Relaxed structures from a DFT study of As on Si's site at the Si core of the 90° Shockley partial in SiC (F-43m)

They can include metastable forms and reference structures, such as a clean host or a free molecule. Learned potentials proposed many of the starting structures, and made any amorphous part.

The defect in the dipole's cell (AsC288Si287, net moment 1 μB), relaxed in r2SCAN:
576
Lattice="15.0888 -15.1411 0.0158 16.9147 15.1411 -0.0209 0 0 12.3218" pbc="T T T"
Si 17.455 -12.283 0.012
C 12.053 -10.415 0.01
Si 13.834 -9.778 0.01
C 8.442 -7.882 0.017
C 13.821 -7.883 0.007
Si 15.606 -7.253 0.006
C 15.643 -5.365 0.005
C 20.926 -5.38 0.006
Si 22.698 -4.784 0.022
Si 6.6 -4.699 0.011
Si 17.43 -4.732 0.003
C 22.752 -2.9 0.024
C 27.845 -2.917 0.007
C 6.526 -2.803 0.006
C 12.193 -2.825 0
C 17.537 -2.844 0
Si 2.873 -2.196 0.012
Si 14.037 -2.202 0.002
C 2.615 -0.308 0.033
C 14.296 -0.314 0.004
Si 0.808 0.322 0.005
Si 6.038 0.363 0.015
C 16.281 2.213 -0.002
C 27.266 2.158 0.005
C 11.067 2.37 -0.005
Si 18.084 2.844 -0.006
Si 29.042 2.83 -0.006
Si 12.846 2.902 0
C 18.155 4.736 0
C 23.549 4.683 0.029
C 12.865 4.762 0.005
Si 25.35 5.33 0.005
Si 14.634 5.378 0.002
Si 19.952 5.356 0.005
C 9.339 7.243 -0.003
C 14.636 7.254 0.006
C 19.967 7.255 0.002
Si 11.105 7.853 0.019
Si 16.402 7.888 0
Si 21.756 7.887 0.007
C 11.081 9.714 0.047
C 16.363 9.775 -0.004
C 21.731 9.791 -0.003
Si 12.827 10.355 0.005
Si 18.128 10.409 -0.007
C 18.03 12.299 -0.015
Si 14.47 12.908 -0.017
As 10.851 0.469 0.123
Si 23.542 2.757 0.065
Si 24.521 -2.323 0.17
C 25.056 -0.499 0.606
Si 8.713 0.508 1.222
C 26.59 -0.494 1.316
C 13.051 -12.935 1.547
C 14.737 -10.406 1.549
C 20.03 -10.366 1.531
Si 16.503 -9.77 1.548
C 11.129 -7.888 1.547
C 16.489 -7.884 1.545
C 21.775 -7.881 1.538
Si 12.928 -7.255 1.548
Si 18.259 -7.248 1.543
C 12.965 -5.354 1.548
C 18.29 -5.368 1.543
C 7.548 -5.299 1.547
Si 20.064 -4.751 1.545
Si 9.365 -4.672 1.51
Si 14.772 -4.731 1.545
C 20.148 -2.868 1.539
C 14.879 -2.839 1.547
C 9.408 -2.737 1.452
Si 11.333 -2.18 1.53
Si 16.697 -2.204 1.54
C 22.172 -0.381 1.489
C 16.938 -0.317 1.526
Si 18.763 0.313 1.497
Si 30.171 0.312 1.511
C 3.259 2.23 1.534
C 13.649 2.22 1.542
C 18.963 2.201 1.528
C 8.45 2.317 1.464
Si 20.795 2.806 1.533
Si 4.978 2.908 1.518
Si 15.435 2.852 1.54
Si 10.199 2.963 1.546
C 15.497 4.738 1.542
C 20.847 4.711 1.543
C 26.243 4.666 1.539
C 10.218 4.799 1.538
Si 6.693 5.406 1.508
Si 11.993 5.383 1.546
Si 17.279 5.369 1.541
C 17.291 7.261 1.541
C 22.667 7.253 1.549
Si 13.75 7.873 1.547
Si 19.072 7.891 1.54
C 13.714 9.749 1.548
C 19.041 9.788 1.536
Si 15.463 10.395 1.537
Si 20.821 10.43 1.536
C 15.37 12.281 1.524
Si 17.108 12.93 1.524
C 16.886 14.822 1.519
Si 14.812 -12.295 1.55
Si 11.129 -9.805 1.552
Si 23.545 -7.29 1.55
Si 7.543 -7.234 1.559
C 23.541 -5.445 1.559
Si 25.291 -4.837 1.625
C 3.825 -2.812 1.556
Si 21.922 -2.27 1.553
Si 26.964 -2.329 1.555
Si 5.609 -2.147 1.569
C 5.336 -0.256 1.614
C 11.766 -0.305 1.611
Si 3.475 0.345 1.565
Si 13.524 0.334 1.561
Si 26.267 2.727 1.552
Si 22.654 5.329 1.568
C 11.989 7.243 1.556
C 25.262 -2.995 1.715
C 24.383 2.108 1.657
Si 23.919 0.233 1.869
C 9.097 -0.277 2.891
Si 8.595 -2.12 3.026
C 29.278 -0.336 3.011
Si 21.339 0.27 3.018
Si 27.4 0.265 2.963
Si 7.573 2.954 3.026
C 7.58 4.803 3.042
C 15.714 -12.926 3.089
Si 17.461 -12.284 3.093
C 12.049 -10.423 3.089
C 17.394 -10.402 3.087
Si 13.832 -9.782 3.088
Si 19.146 -9.757 3.082
C 8.441 -7.885 3.096
C 13.822 -7.888 3.086
C 19.13 -7.887 3.083
Si 15.605 -7.255 3.085
Si 20.893 -7.271 3.08
Si 10.236 -7.234 3.084
C 15.643 -5.366 3.084
C 20.902 -5.415 3.085
C 10.256 -5.305 3.072
Si 22.667 -4.844 3.092
Si 12.08 -4.71 3.088
Si 17.429 -4.733 3.082
Si 6.652 -4.642 3.094
C 22.675 -3.019 3.089
C 27.848 -2.903 3.102
C 12.164 -2.806 3.097
C 17.534 -2.848 3.08
C 6.646 -2.67 3.092
Si 2.866 -2.198 3.09
Si 14.03 -2.195 3.09
Si 19.324 -2.222 3.077
C 2.623 -0.306 3.088
C 14.297 -0.313 3.111
C 19.546 -0.334 3.056
Si 0.82 0.324 3.071
Si 16.11 0.322 3.086
Si 10.866 0.359 3.114
C 11.018 2.242 3.063
C 16.287 2.212 3.078
C 21.659 2.158 3.096
C 27.242 2.163 3.065
C 5.822 2.353 3.069
Si 18.09 2.842 3.073
Si 29.03 2.819 3.061
Si 12.798 2.858 3.08
C 12.848 4.736 3.083
C 18.161 4.737 3.078
C 23.546 4.682 3.129
Si 25.351 5.327 3.087
Si 9.341 5.405 3.078
Si 14.624 5.365 3.083
Si 19.958 5.358 3.082
C 14.63 7.245 3.085
C 9.338 7.254 3.082
C 19.977 7.265 3.08
Si 11.108 7.849 3.103
Si 16.398 7.883 3.081
Si 21.771 7.903 3.085
C 11.09 9.699 3.129
C 16.36 9.771 3.077
C 21.762 9.829 3.076
Si 12.827 10.358 3.094
Si 18.124 10.406 3.074
C 18.026 12.296 3.065
Si 14.464 12.917 3.056
Si 6.006 0.502 3.219
Si 23.531 2.758 3.186
Si 24.355 -2.347 3.268
C 23.845 -0.514 3.731
Si 8.102 0.513 4.256
C 22.305 -0.501 4.404
C 26.733 -0.381 4.548
C 13.037 -12.939 4.623
Si 14.806 -12.3 4.628
C 14.733 -10.41 4.629
C 20.028 -10.362 4.631
Si 11.147 -9.782 4.63
Si 16.501 -9.773 4.627
C 11.138 -7.874 4.624
C 16.487 -7.888 4.626
C 21.777 -7.879 4.621
Si 18.256 -7.252 4.623
Si 23.545 -7.281 4.638
Si 7.543 -7.234 4.638
Si 12.933 -7.25 4.625
C 12.97 -5.353 4.622
C 18.285 -5.375 4.624
C 23.543 -5.428 4.645
C 7.549 -5.302 4.633
Si 20.058 -4.764 4.622
Si 9.364 -4.668 4.623
Si 14.774 -4.731 4.624
C 20.134 -2.892 4.62
C 3.807 -2.831 4.624
C 14.885 -2.843 4.624
C 9.402 -2.735 4.62
Si 21.904 -2.327 4.611
Si 26.958 -2.272 4.632
Si 16.698 -2.204 4.62
Si 5.574 -2.147 4.63
C 16.94 -0.318 4.62
Si 3.415 0.336 4.648
Si 13.444 0.341 4.647
Si 18.743 0.317 4.603
Si 30.151 0.309 4.571
C 3.253 2.229 4.622
C 13.639 2.222 4.621
C 18.95 2.207 4.617
C 8.44 2.321 4.551
Si 15.429 2.848 4.618
Si 20.776 2.821 4.621
Si 26.337 2.807 4.637
Si 4.975 2.912 4.622
Si 10.196 2.906 4.605
C 15.495 4.736 4.621
C 20.84 4.722 4.627
C 26.278 4.711 4.622
C 10.216 4.768 4.609
Si 22.647 5.341 4.649
Si 6.696 5.404 4.596
Si 11.987 5.372 4.627
Si 17.278 5.366 4.619
C 11.988 7.236 4.638
C 17.29 7.257 4.62
C 22.664 7.259 4.63
Si 13.749 7.868 4.627
Si 19.071 7.886 4.62
C 13.716 9.742 4.628
C 19.037 9.781 4.614
Si 15.462 10.396 4.616
Si 20.815 10.421 4.614
C 15.369 12.286 4.602
Si 17.109 12.932 4.602
C 16.888 14.824 4.585
Si 25.3 -4.825 4.684
C 25.277 -2.974 4.74
Si 11.295 -2.16 4.654
C 5.162 -0.282 4.684
C 11.575 -0.272 4.697
C 24.556 2.142 4.741
Si 24.987 0.26 4.954
C 7.825 -0.284 5.96
Si 21.512 0.261 6.048
Si 8.32 -2.141 6.095
C 19.635 -0.337 6.102
C 29.36 -0.339 6.126
Si 27.566 0.264 6.082
C 21.69 2.159 6.137
C 5.873 2.257 6.145
Si 7.585 2.937 6.104
C 7.579 4.79 6.128
Si 9.344 5.39 6.148
C 18.03 12.299 6.146
Si 14.47 12.908 6.144
C 15.708 -12.927 6.171
Si 17.455 -12.284 6.173
C 12.053 -10.415 6.171
C 17.393 -10.397 6.169
Si 13.834 -9.778 6.171
Si 19.145 -9.74 6.163
C 8.442 -7.882 6.178
C 13.821 -7.884 6.167
C 19.135 -7.869 6.164
Si 15.606 -7.253 6.166
Si 20.904 -7.252 6.162
Si 10.239 -7.242 6.165
C 15.643 -5.365 6.166
C 20.926 -5.38 6.166
C 10.27 -5.329 6.151
Si 22.698 -4.784 6.183
Si 6.6 -4.697 6.172
Si 12.09 -4.717 6.162
Si 17.43 -4.732 6.164
C 22.752 -2.9 6.184
C 27.845 -2.917 6.168
C 6.525 -2.803 6.167
C 12.195 -2.825 6.161
C 17.537 -2.844 6.161
Si 2.874 -2.196 6.173
Si 14.035 -2.2 6.163
Si 19.335 -2.219 6.152
C 2.615 -0.308 6.194
C 14.296 -0.315 6.163
Si 0.808 0.322 6.166
Si 16.098 0.325 6.151
Si 6.048 0.362 6.179
C 16.281 2.213 6.159
C 27.267 2.158 6.166
C 11.073 2.343 6.154
Si 18.083 2.844 6.155
Si 23.542 2.757 6.226
Si 29.042 2.83 6.155
Si 12.829 2.899 6.161
C 18.155 4.736 6.161
C 23.549 4.683 6.19
C 12.868 4.764 6.166
Si 25.35 5.331 6.166
Si 14.633 5.378 6.163
Si 19.951 5.356 6.165
C 9.34 7.242 6.158
C 14.637 7.255 6.167
C 19.967 7.255 6.163
Si 11.105 7.853 6.18
Si 16.402 7.888 6.161
Si 21.756 7.887 6.168
C 11.081 9.714 6.208
C 16.363 9.775 6.157
C 21.731 9.791 6.157
Si 12.827 10.355 6.166
Si 18.128 10.409 6.154
Si 24.521 -2.323 6.331
Si 10.914 0.497 6.301
C 25.056 -0.499 6.767
Si 8.813 0.505 7.326
C 26.59 -0.494 7.477
C 9.409 -2.733 7.611
C 8.448 2.318 7.627
C 13.051 -12.935 7.708
Si 14.812 -12.295 7.711
C 14.737 -10.406 7.71
C 20.03 -10.367 7.692
Si 11.129 -9.804 7.713
Si 16.503 -9.77 7.709
C 11.129 -7.887 7.708
C 16.489 -7.884 7.706
C 21.775 -7.881 7.699
Si 12.928 -7.255 7.709
Si 23.545 -7.291 7.711
Si 7.544 -7.233 7.72
Si 18.259 -7.248 7.704
C 12.965 -5.354 7.707
C 18.29 -5.368 7.704
C 23.541 -5.445 7.72
C 7.549 -5.298 7.708
Si 20.064 -4.751 7.706
Si 9.366 -4.665 7.67
Si 14.772 -4.73 7.705
C 20.148 -2.868 7.7
C 3.825 -2.812 7.717
C 14.879 -2.839 7.707
Si 21.922 -2.27 7.714
Si 26.964 -2.329 7.716
Si 11.337 -2.155 7.684
Si 16.696 -2.203 7.7
Si 5.609 -2.146 7.729
C 22.171 -0.381 7.65
C 11.763 -0.301 7.748
C 16.939 -0.317 7.685
Si 3.478 0.344 7.725
Si 13.509 0.329 7.718
Si 18.764 0.313 7.657
Si 30.172 0.312 7.672
C 3.259 2.229 7.695
C 13.65 2.22 7.702
C 18.963 2.202 7.689
Si 26.267 2.728 7.713
Si 20.795 2.806 7.694
Si 4.979 2.906 7.677
Si 10.2 2.949 7.683
Si 15.431 2.851 7.7
C 15.498 4.738 7.703
C 20.847 4.711 7.704
C 26.243 4.666 7.7
C 10.221 4.796 7.699
Si 22.654 5.329 7.728
Si 6.694 5.405 7.668
Si 11.992 5.382 7.704
Si 17.278 5.369 7.702
C 11.989 7.243 7.717
C 17.292 7.261 7.702
C 22.667 7.253 7.71
Si 13.749 7.873 7.708
Si 19.072 7.891 7.701
C 13.714 9.749 7.71
C 19.041 9.788 7.697
Si 15.463 10.395 7.697
Si 20.821 10.43 7.696
C 15.37 12.281 7.685
Si 17.108 12.93 7.685
C 16.887 14.822 7.68
Si 25.291 -4.837 7.786
C 5.338 -0.257 7.775
C 24.383 2.108 7.817
C 25.262 -2.995 7.876
Si 23.919 0.233 8.03
C 9.092 -0.277 9.059
Si 27.4 0.265 9.124
C 12.049 -10.422 9.25
C 17.394 -10.402 9.248
Si 13.832 -9.782 9.249
Si 19.147 -9.758 9.242
C 13.822 -7.888 9.247
C 19.13 -7.887 9.244
Si 15.605 -7.255 9.246
Si 20.893 -7.271 9.241
Si 10.236 -7.233 9.245
C 15.643 -5.366 9.245
C 20.902 -5.415 9.246
C 10.257 -5.304 9.232
Si 12.081 -4.71 9.246
Si 17.429 -4.733 9.243
C 22.675 -3.018 9.25
C 17.534 -2.847 9.24
Si 2.866 -2.199 9.25
Si 14.031 -2.194 9.248
Si 19.323 -2.221 9.238
Si 8.597 -2.109 9.181
C 2.624 -0.307 9.249
C 19.547 -0.333 9.217
C 29.278 -0.336 9.172
Si 0.821 0.323 9.232
Si 16.114 0.322 9.244
Si 21.339 0.27 9.179
Si 10.862 0.354 9.227
C 11.016 2.239 9.221
C 16.289 2.212 9.238
C 27.242 2.163 9.226
C 5.822 2.351 9.23
Si 18.091 2.843 9.233
Si 29.03 2.819 9.222
Si 12.796 2.856 9.234
Si 7.574 2.95 9.172
C 12.849 4.735 9.244
C 18.161 4.737 9.239
C 7.579 4.802 9.203
Si 25.351 5.327 9.247
Si 9.341 5.404 9.231
Si 14.623 5.364 9.242
Si 19.958 5.359 9.243
C 14.63 7.245 9.246
C 9.338 7.254 9.243
C 19.977 7.266 9.241
Si 16.398 7.883 9.241
Si 21.771 7.904 9.246
C 16.36 9.771 9.238
C 21.762 9.829 9.237
Si 18.124 10.406 9.235
C 18.026 12.296 9.226
Si 14.464 12.917 9.217
C 15.714 -12.926 9.25
Si 17.462 -12.285 9.254
C 8.441 -7.884 9.257
Si 22.667 -4.844 9.253
Si 6.652 -4.641 9.254
C 27.848 -2.903 9.263
C 12.167 -2.808 9.253
C 6.646 -2.67 9.253
C 14.308 -0.313 9.266
C 21.659 2.158 9.257
Si 23.531 2.758 9.346
C 23.546 4.682 9.29
Si 11.108 7.849 9.262
C 11.09 9.699 9.29
Si 12.827 10.358 9.255
Si 24.355 -2.347 9.428
Si 6.009 0.501 9.376
C 23.845 -0.514 9.892
Si 8.1 0.513 10.409
C 22.305 -0.501 10.565
C 26.733 -0.381 10.709
Si 30.151 0.309 10.732
C 8.437 2.322 10.71
Si 10.184 2.917 10.739
C 16.888 14.824 10.745
C 13.037 -12.939 10.784
Si 14.806 -12.3 10.789
C 14.733 -10.41 10.79
C 20.028 -10.363 10.791
Si 11.147 -9.782 10.791
Si 16.501 -9.773 10.788
C 11.138 -7.874 10.784
C 16.487 -7.887 10.787
C 21.777 -7.879 10.782
Si 18.256 -7.252 10.784
Si 23.545 -7.281 10.798
Si 7.543 -7.235 10.798
Si 12.933 -7.25 10.785
C 12.97 -5.354 10.783
C 18.285 -5.375 10.785
C 23.543 -5.428 10.806
C 7.549 -5.302 10.794
Si 20.058 -4.764 10.783
Si 25.3 -4.825 10.845
Si 9.363 -4.671 10.783
Si 14.774 -4.731 10.785
C 20.134 -2.891 10.781
C 3.807 -2.832 10.785
C 14.885 -2.842 10.784
C 9.401 -2.735 10.781
Si 21.904 -2.327 10.772
Si 26.958 -2.272 10.793
Si 11.295 -2.184 10.805
Si 16.699 -2.203 10.781
Si 5.574 -2.149 10.788
C 5.162 -0.284 10.843
C 11.613 -0.288 10.813
C 16.942 -0.318 10.782
Si 3.415 0.335 10.808
Si 13.475 0.345 10.798
Si 18.744 0.317 10.764
C 3.253 2.229 10.784
C 13.64 2.222 10.781
C 18.951 2.207 10.778
Si 15.433 2.849 10.777
Si 20.776 2.821 10.782
Si 26.337 2.807 10.798
Si 4.974 2.912 10.78
C 15.495 4.736 10.782
C 20.841 4.722 10.788
C 26.278 4.711 10.783
C 10.216 4.771 10.77
Si 22.647 5.341 10.81
Si 6.696 5.404 10.753
Si 11.988 5.373 10.784
Si 17.279 5.366 10.78
C 11.988 7.236 10.799
C 17.29 7.257 10.781
C 22.664 7.26 10.791
Si 13.749 7.868 10.787
Si 19.071 7.886 10.781
C 13.716 9.742 10.789
C 19.037 9.781 10.775
Si 15.462 10.396 10.777
Si 20.815 10.42 10.775
C 15.369 12.286 10.763
Si 17.109 12.932 10.763
C 25.277 -2.975 10.901
C 24.556 2.142 10.902
Si 24.987 0.26 11.115
C 7.829 -0.278 12.134
Si 21.512 0.261 12.21
Si 27.566 0.264 12.243
C 15.707 -12.927 12.332
C 17.393 -10.397 12.329
Si 19.145 -9.74 12.324
C 19.135 -7.869 12.324
Si 20.903 -7.252 12.323
Si 10.239 -7.244 12.326
C 10.27 -5.33 12.312
Si 12.09 -4.722 12.323
Si 19.335 -2.218 12.313
Si 8.32 -2.147 12.257
C 19.635 -0.337 12.263
C 29.36 -0.339 12.287
Si 16.103 0.325 12.313
C 21.69 2.159 12.299
C 5.873 2.258 12.306
Si 7.581 2.941 12.256
C 7.578 4.791 12.29
Si 9.342 5.393 12.307
